Relaxed structures from a DFT study of interstitial Ga at the 90° Shockley partial in Si (Fd-3m)

They can include metastable forms and reference structures, such as a clean host or a free molecule. Learned potentials proposed many of the starting structures, and made any amorphous part.

The defect in the dipole's cell (GaSi576, net moment 0.9 μB), relaxed in r2SCAN:
577
Lattice="18.8602 -18.9094 0.0129 21.0645 18.9094 -0.0214 0 0 15.3992" pbc="T T T"
Si 19.65 -16.151 0.023
Si 21.836 -15.348 0.021
Si 15.074 -12.993 0.016
Si 21.741 -12.991 0.014
Si 17.295 -12.202 0.017
Si 23.925 -12.162 0.012
Si 10.549 -9.861 0.016
Si 17.26 -9.838 0.013
Si 23.896 -9.821 0.008
Si 19.484 -9.054 0.011
Si 19.511 -6.695 0.011
Si 26.119 -6.7 0
Si 8.26 -5.883 0.009
Si 15.066 -5.898 0.005
Si 21.737 -5.905 0.008
Si 28.332 -5.934 0.023
Si 28.37 -3.589 0.032
Si 15.165 -3.533 0.004
Si 21.837 -3.547 0.009
Si 3.684 -2.76 0.022
Si 17.435 -2.758 0.004
Si 24.069 -2.756 0.002
Si 17.737 -0.41 0.012
Si 1.099 0.397 0.043
Si 19.971 0.397 -0.005
Si 20.263 2.745 0.005
Si 34.024 2.714 0.02
Si 7.344 2.789 0.001
Si 13.749 2.892 0.016
Si 29.322 3.428 0.045
Si 22.512 3.543 0.003
Si 15.958 3.603 0.006
Si 36.234 3.552 0.008
Si 29.364 5.826 0.015
Si 16.019 5.939 0.009
Si 22.622 5.9 0.003
Si 31.607 6.648 0
Si 18.229 6.709 0.003
Si 24.865 6.677 0.004
Si 24.896 9.043 0.002
Si 11.642 9.061 -0.01
Si 18.249 9.055 0.006
Si 13.847 9.826 0.024
Si 20.459 9.843 0
Si 27.131 9.826 0.011
Si 20.426 12.197 0.002
Si 27.105 12.203 0
Si 16.018 12.938 -0.009
Si 22.633 12.99 -0.003
Si 22.541 15.349 -0.002
Si 18.104 16.128 -0.007
Si 3.36 -0.4 0.087
Si 7.633 0.427 0.072
Si 13.822 12.16 0.057
Si 30.587 -2.864 0.161
Si 13.351 0.61 0.262
Si 31.132 -0.63 0.693
Si 11.138 0.615 1.254
Si 33.34 -0.608 1.676
Si 11.72 -3.426 1.805
Si 10.583 2.867 1.759
Si 16.329 -16.147 1.945
Si 18.53 -15.345 1.946
Si 18.425 -12.989 1.939
Si 25.026 -12.96 1.923
Si 13.897 -12.253 1.938
Si 20.632 -12.199 1.937
Si 13.892 -9.861 1.929
Si 20.594 -9.843 1.933
Si 27.185 -9.821 1.907
Si 16.13 -9.063 1.939
Si 29.403 -9.097 1.926
Si 9.43 -9.039 1.942
Si 22.802 -9.044 1.934
Si 29.395 -6.777 1.933
Si 16.162 -6.688 1.941
Si 22.826 -6.694 1.932
Si 9.435 -6.636 1.929
Si 18.407 -5.909 1.937
Si 25.04 -5.911 1.926
Si 11.685 -5.825 1.868
Si 25.125 -3.56 1.927
Si 18.51 -3.547 1.94
Si 33.743 -2.9 1.934
Si 20.757 -2.753 1.93
Si 14.054 -2.703 1.908
Si 21.036 -0.403 1.913
Si 27.596 -0.431 1.886
Si 23.302 0.39 1.865
Si 37.71 0.401 1.922
Si 23.62 2.736 1.917
Si 4.082 2.759 1.936
Si 16.971 2.753 1.936
Si 32.729 3.39 1.93
Si 19.197 3.545 1.932
Si 25.911 3.492 1.913
Si 6.232 3.607 1.906
Si 12.717 3.728 1.921
Si 32.721 5.805 1.92
Si 19.301 5.901 1.929
Si 25.99 5.867 1.919
Si 12.738 6.035 1.93
Si 14.953 6.738 1.934
Si 21.525 6.694 1.927
Si 8.344 6.766 1.862
Si 28.269 9.027 1.935
Si 14.953 9.067 1.945
Si 21.558 9.053 1.928
Si 17.153 9.846 1.931
Si 23.783 9.843 1.925
Si 17.116 12.19 1.931
Si 23.758 12.208 1.925
Si 19.309 12.985 1.925
Si 25.981 13.006 1.926
Si 19.211 15.336 1.919
Si 21.397 16.14 1.918
Si 21.083 18.499 1.929
Si 31.589 -6.015 2.022
Si 4.836 -3.537 1.951
Si 27.342 -2.788 1.958
Si 7.06 -2.707 1.957
Si 14.531 -0.376 2.008
Si 4.487 0.413 2.006
Si 16.747 0.399 1.96
Si 30.381 2.645 2.025
Si 28.25 6.628 1.954
Si 31.568 -3.691 2.094
Si 6.798 -0.34 2.109
Si 29.791 0.343 2.324
Si 11.238 -0.343 3.462
Si 34.253 0.339 3.691
Si 9.473 3.682 3.695
Si 26.086 -9.071 3.839
Si 12.775 -9.03 3.845
Si 26.085 -6.744 3.849
Si 12.791 -6.632 3.824
Si 24.06 -2.761 3.847
Si 10.66 -2.649 3.753
Si 24.281 -0.409 3.822
Si 36.566 -0.419 3.792
Si 26.497 0.371 3.775
Si 33.986 2.706 3.825
Si 13.69 2.781 3.827
Si 22.522 3.539 3.841
Si 36.211 3.533 3.836
Si 22.632 5.901 3.846
Si 9.452 6.007 3.764
Si 24.877 6.682 3.841
Si 24.913 9.057 3.844
Si 27.149 12.25 3.845
Si 22.62 12.982 3.847
Si 22.519 15.339 3.843
Si 18.106 16.144 3.842
Si 19.652 -16.148 3.87
Si 21.837 -15.343 3.87
Si 15.065 -13.01 3.857
Si 21.736 -12.993 3.862
Si 17.288 -12.214 3.861
Si 23.928 -12.195 3.857
Si 10.548 -9.867 3.861
Si 17.259 -9.85 3.858
Si 23.887 -9.852 3.855
Si 19.484 -9.062 3.857
Si 19.513 -6.703 3.856
Si 28.3 -6.042 3.853
Si 15.05 -5.871 3.863
Si 21.736 -5.907 3.855
Si 8.323 -5.803 3.863
Si 28.319 -3.735 3.862
Si 21.835 -3.554 3.85
Si 34.813 -3.612 3.886
Si 15.123 -3.496 3.869
Si 8.313 -3.389 3.854
Si 3.655 -2.769 3.866
Si 17.413 -2.745 3.865
Si 3.336 -0.409 3.872
Si 17.719 -0.397 3.921
Si 1.102 0.402 3.85
Si 13.434 0.423 3.9
Si 19.986 0.395 3.87
Si 20.274 2.745 3.853
Si 26.982 2.696 3.872
Si 7.301 2.891 3.857
Si 15.907 3.552 3.857
Si 29.358 5.824 3.91
Si 15.996 5.905 3.859
Si 31.606 6.64 3.851
Si 18.211 6.688 3.853
Si 11.645 6.771 3.852
Si 18.237 9.04 3.853
Si 11.638 9.091 3.858
Si 13.856 9.814 3.879
Si 20.447 9.836 3.852
Si 27.152 9.858 3.852
Si 13.838 12.137 3.912
Si 20.413 12.192 3.85
Si 16.016 12.955 3.866
Si 30.453 -2.87 4.025
Si 29.316 3.427 3.968
Si 7.711 0.602 4.124
Si 29.889 -0.621 4.527
Si 9.913 0.607 5.125
Si 27.676 -0.618 5.519
Si 10.451 2.851 5.628
Si 11.711 -3.435 5.738
Si 33.406 -0.43 5.723
Si 37.693 0.394 5.714
Si 8.358 6.747 5.714
Si 21.101 18.507 5.748
Si 16.304 -16.155 5.784
Si 18.513 -15.357 5.791
Si 18.414 -12.998 5.789
Si 25.025 -12.946 5.795
Si 13.94 -12.205 5.781
Si 20.623 -12.209 5.788
Si 20.584 -9.854 5.785
Si 13.913 -9.83 5.769
Si 27.192 -9.83 5.759
Si 22.791 -9.062 5.779
Si 29.398 -9.068 5.793
Si 9.429 -9.044 5.786
Si 16.147 -9.05 5.78
Si 16.175 -6.684 5.777
Si 22.807 -6.716 5.781
Si 29.391 -6.746 5.801
Si 9.434 -6.644 5.784
Si 31.595 -6.002 5.844
Si 18.417 -5.909 5.78
Si 25.018 -5.946 5.774
Si 11.68 -5.832 5.762
Si 4.821 -3.554 5.78
Si 18.522 -3.552 5.778
Si 25.072 -3.611 5.776
Si 27.282 -2.9 5.764
Si 20.768 -2.755 5.776
Si 33.696 -2.792 5.789
Si 7.03 -2.71 5.77
Si 14.016 -2.697 5.818
Si 21.051 -0.407 5.787
Si 4.325 0.406 5.82
Si 16.588 0.406 5.845
Si 23.283 0.403 5.765
Si 16.959 2.747 5.784
Si 23.596 2.749 5.776
Si 4.085 2.771 5.782
Si 19.194 3.538 5.775
Si 25.865 3.528 5.771
Si 32.853 3.516 5.776
Si 6.241 3.629 5.8
Si 12.664 3.582 5.754
Si 12.706 5.928 5.762
Si 19.299 5.897 5.776
Si 25.974 5.893 5.777
Si 32.783 5.888 5.77
Si 14.919 6.694 5.785
Si 21.527 6.686 5.772
Si 28.227 6.668 5.802
Si 14.937 9.034 5.801
Si 21.558 9.045 5.772
Si 28.26 9.051 5.784
Si 17.143 9.819 5.78
Si 23.783 9.831 5.771
Si 17.116 12.163 5.78
Si 23.753 12.196 5.768
Si 19.304 12.986 5.774
Si 25.974 12.99 5.769
Si 19.213 15.343 5.77
Si 21.402 16.144 5.77
Si 31.57 -3.679 5.896
Si 6.532 -0.376 5.881
Si 14.267 -0.336 5.946
Si 30.631 2.682 5.872
Si 31.217 0.375 6.158
Si 9.818 -0.373 7.31
Si 26.734 0.332 7.519
Si 10.41 -2.682 7.596
Si 24.422 -0.416 7.632
Si 34.507 0.389 7.609
Si 9.469 3.675 7.587
Si 9.444 5.998 7.641
Si 19.649 -16.151 7.715
Si 21.836 -15.348 7.717
Si 15.075 -12.991 7.712
Si 21.74 -12.992 7.712
Si 17.296 -12.201 7.715
Si 23.924 -12.163 7.711
Si 10.549 -9.857 7.713
Si 17.26 -9.837 7.711
Si 23.895 -9.822 7.707
Si 19.484 -9.054 7.71
Si 12.784 -9.05 7.696
Si 26.103 -9.041 7.684
Si 12.813 -6.667 7.674
Si 19.51 -6.695 7.71
Si 26.117 -6.702 7.699
Si 8.261 -5.883 7.709
Si 15.066 -5.897 7.704
Si 21.735 -5.906 7.706
Si 28.331 -5.938 7.721
Si 28.366 -3.594 7.725
Si 34.796 -3.619 7.697
Si 8.187 -3.51 7.698
Si 15.165 -3.532 7.704
Si 21.835 -3.548 7.706
Si 3.684 -2.76 7.719
Si 17.435 -2.758 7.703
Si 24.065 -2.758 7.696
Si 17.737 -0.41 7.711
Si 36.716 -0.413 7.673
Si 1.096 0.397 7.725
Si 19.971 0.397 7.692
Si 20.263 2.745 7.704
Si 27.007 2.688 7.658
Si 34.024 2.722 7.697
Si 7.344 2.789 7.701
Si 13.749 2.892 7.716
Si 29.306 3.443 7.706
Si 22.511 3.543 7.702
Si 15.959 3.602 7.707
Si 36.237 3.555 7.701
Si 29.363 5.839 7.714
Si 16.019 5.938 7.709
Si 22.622 5.9 7.702
Si 11.648 6.739 7.683
Si 18.23 6.708 7.703
Si 24.865 6.678 7.704
Si 31.607 6.655 7.69
Si 24.896 9.044 7.702
Si 11.642 9.062 7.69
Si 18.249 9.055 7.705
Si 13.848 9.825 7.726
Si 20.459 9.844 7.698
Si 27.13 9.828 7.712
Si 20.425 12.199 7.695
Si 27.106 12.203 7.7
Si 16.013 12.95 7.697
Si 22.633 12.991 7.695
Si 22.541 15.35 7.692
Si 18.099 16.133 7.695
Si 3.358 -0.4 7.779
Si 7.633 0.427 7.77
Si 13.822 12.16 7.759
Si 30.581 -2.861 7.854
Si 13.351 0.61 7.962
Si 31.09 -0.606 8.338
Si 11.138 0.615 8.955
Si 33.325 -0.573 9.381
Si 11.72 -3.426 9.505
Si 10.582 2.867 9.459
Si 16.339 -16.148 9.635
Si 18.537 -15.345 9.642
Si 18.425 -12.989 9.637
Si 25.026 -12.96 9.622
Si 13.909 -12.242 9.636
Si 20.632 -12.2 9.636
Si 13.897 -9.853 9.629
Si 20.592 -9.846 9.632
Si 27.185 -9.82 9.606
Si 16.134 -9.058 9.638
Si 29.403 -9.096 9.626
Si 9.43 -9.039 9.641
Si 22.799 -9.049 9.633
Si 29.394 -6.775 9.633
Si 16.164 -6.685 9.64
Si 22.818 -6.701 9.631
Si 9.435 -6.636 9.629
Si 18.408 -5.908 9.636
Si 25.031 -5.924 9.624
Si 11.686 -5.824 9.568
Si 25.104 -3.577 9.624
Si 4.837 -3.537 9.649
Si 18.51 -3.546 9.639
Si 33.731 -2.877 9.646
Si 20.757 -2.753 9.629
Si 14.055 -2.703 9.607
Si 27.504 -0.474 9.568
Si 21.036 -0.403 9.611
Si 23.3 0.391 9.559
Si 37.736 0.404 9.605
Si 23.619 2.737 9.616
Si 4.08 2.759 9.633
Si 16.972 2.753 9.636
Si 32.745 3.431 9.599
Si 19.198 3.544 9.632
Si 25.909 3.492 9.609
Si 6.231 3.607 9.604
Si 12.717 3.728 9.621
Si 32.729 5.84 9.615
Si 19.302 5.899 9.628
Si 25.991 5.866 9.618
Si 12.738 6.036 9.63
Si 14.953 6.737 9.634
Si 21.526 6.695 9.627
Si 8.344 6.767 9.561
Si 28.269 9.028 9.636
Si 14.954 9.066 9.646
Si 21.559 9.054 9.626
Si 17.153 9.846 9.629
Si 23.783 9.843 9.625
Si 17.117 12.19 9.628
Si 23.758 12.208 9.623
Si 19.313 12.979 9.621
Si 25.981 13.006 9.626
Si 19.22 15.328 9.61
Si 21.403 16.139 9.615
Si 21.101 18.499 9.62
Si 31.587 -6.01 9.721
Si 27.319 -2.823 9.65
Si 7.06 -2.707 9.656
Si 14.532 -0.376 9.708
Si 4.485 0.413 9.701
Si 16.748 0.399 9.66
Si 30.353 2.665 9.698
Si 28.25 6.629 9.656
Si 31.561 -3.683 9.789
Si 6.797 -0.34 9.807
Si 29.68 0.324 9.951
Si 11.237 -0.343 11.162
Ga 31.853 1.063 11.309
Si 34.391 0.33 11.406
Si 9.472 3.683 11.394
Si 26.086 -9.073 11.539
Si 12.777 -9.028 11.546
Si 26.081 -6.746 11.549
Si 12.792 -6.631 11.524
Si 24.054 -2.765 11.547
Si 10.66 -2.649 11.453
Si 24.263 -0.412 11.523
Si 36.676 -0.449 11.504
Si 1.11 0.403 11.548
Si 26.473 0.369 11.478
Si 34.008 2.729 11.523
Si 13.691 2.781 11.527
Si 22.524 3.538 11.542
Si 36.251 3.538 11.536
Si 22.633 5.901 11.546
Si 9.452 6.007 11.464
Si 24.878 6.682 11.541
Si 24.913 9.057 11.544
Si 20.416 12.189 11.549
Si 27.149 12.25 11.546
Si 22.623 12.981 11.546
Si 22.523 15.338 11.542
Si 18.131 16.114 11.544
Si 19.654 -16.148 11.569
Si 21.838 -15.343 11.57
Si 15.069 -13.005 11.558
Si 21.736 -12.993 11.562
Si 17.294 -12.213 11.561
Si 23.928 -12.196 11.557
Si 10.549 -9.864 11.562
Si 23.886 -9.854 11.555
Si 17.26 -9.849 11.558
Si 19.484 -9.063 11.557
Si 19.512 -6.704 11.556
Si 28.297 -6.045 11.555
Si 15.051 -5.871 11.563
Si 21.734 -5.91 11.555
Si 8.323 -5.804 11.563
Si 28.307 -3.738 11.564
Si 21.831 -3.556 11.551
Si 34.823 -3.608 11.581
Si 15.124 -3.495 11.569
Si 8.313 -3.389 11.554
Si 3.658 -2.769 11.565
Si 17.415 -2.745 11.565
Si 3.341 -0.408 11.571
Si 17.722 -0.397 11.621
Si 13.434 0.423 11.6
Si 19.989 0.394 11.571
Si 20.276 2.744 11.553
Si 26.977 2.692 11.567
Si 7.299 2.892 11.556
Si 15.907 3.552 11.556
Si 29.364 5.825 11.609
Si 15.997 5.904 11.558
Si 31.611 6.644 11.555
Si 18.212 6.686 11.552
Si 11.645 6.772 11.551
Si 18.239 9.037 11.55
Si 11.638 9.093 11.558
Si 13.856 9.818 11.578
Si 20.448 9.834 11.551
Si 27.152 9.858 11.553
Si 13.839 12.142 11.61
Si 16.02 12.956 11.562
Si 30.442 -2.873 11.719
Si 29.31 3.423 11.67
Si 7.708 0.602 11.823
Si 29.825 -0.639 12.236
Si 9.911 0.606 12.824
Si 27.628 -0.619 13.238
Si 10.45 2.851 13.327
Si 11.71 -3.435 13.438
Si 33.441 -0.44 13.424
Si 37.735 0.399 13.435
Si 8.358 6.747 13.414
Si 16.316 -16.156 13.495
Si 18.521 -15.356 13.495
Si 18.417 -12.997 13.491
Si 25.025 -12.945 13.496
Si 13.944 -12.204 13.484
Si 20.625 -12.208 13.488
Si 20.584 -9.854 13.486
Si 13.914 -9.829 13.469
Si 27.192 -9.829 13.459
Si 22.791 -9.062 13.479
Si 29.398 -9.066 13.494
Si 9.429 -9.045 13.488
Si 16.148 -9.049 13.481
Si 16.175 -6.683 13.477
Si 22.805 -6.717 13.481
Si 29.391 -6.743 13.502
Si 9.434 -6.645 13.485
Si 31.595 -5.997 13.541
Si 18.417 -5.909 13.48
Si 25.015 -5.949 13.475
Si 11.68 -5.832 13.462
Si 4.821 -3.554 13.481
Si 18.522 -3.552 13.479
Si 25.066 -3.614 13.478
Si 27.276 -2.907 13.471
Si 20.768 -2.755 13.479
Si 33.705 -2.805 13.484
Si 7.029 -2.71 13.47
Si 14.016 -2.697 13.517
Si 21.053 -0.407 13.49
Si 4.323 0.406 13.523
Si 16.589 0.405 13.544
Si 23.285 0.402 13.473
Si 16.96 2.747 13.483
Si 23.599 2.748 13.477
Si 4.084 2.771 13.483
Si 19.194 3.537 13.475
Si 25.87 3.526 13.474
Si 32.87 3.524 13.493
Si 6.24 3.629 13.5
Si 12.663 3.582 13.453
Si 12.706 5.927 13.461
Si 19.3 5.896 13.476
Si 25.976 5.891 13.475
Si 32.786 5.894 13.477
Si 14.918 6.694 13.483
Si 21.527 6.686 13.472
Si 28.23 6.662 13.504
Si 14.937 9.035 13.499
Si 21.558 9.046 13.473
Si 28.261 9.047 13.483
Si 17.145 9.815 13.476
Si 23.784 9.831 13.471
Si 17.121 12.158 13.474
Si 23.753 12.196 13.469
Si 19.31 12.976 13.477
Si 25.974 12.991 13.469
Si 19.227 15.33 13.478
Si 21.411 16.142 13.471
Si 21.13 18.507 13.457
Si 31.568 -3.67 13.594
Si 6.531 -0.375 13.583
Si 14.268 -0.336 13.645
Si 30.646 2.673 13.58
Si 31.207 0.342 13.884
Si 9.817 -0.373 15.009
Si 10.41 -2.682 15.296
Si 24.429 -0.415 15.341
Si 26.744 0.337 15.252
Si 34.519 0.38 15.321
Si 9.468 3.675 15.287
Si 9.444 5.997 15.34
Si 12.783 -9.052 15.396
Si 26.104 -9.04 15.385
Si 12.812 -6.668 15.374
Si 34.807 -3.636 15.391
Si 8.187 -3.51 15.398
Si 36.727 -0.416 15.369
Si 27.016 2.694 15.362
Si 11.648 6.738 15.382
